First-principles data

Within r²SCAN+rVV10, the (100) surface of Pb2WMoO8 (I-4) is found to have a surface energy per unit area of 0.64 J/m². SrB<sub>2</sub>Se<sub>4</sub> (Cccm) was studied in the study of doping limits (r²SCAN, against HSE06's band edges), where its E<sub>pin</sub>(p-type) − E<sub>VBM</sub> equals -0.09 eV, its n-type doping limit below the CBM equals 0.92 eV and its larger of the doping-limit offsets E<sub>C</sub> − E<sub>lim</sub>(n) and E<sub>lim</sub>(p) − E<sub>V</sub> equals 0.92 eV.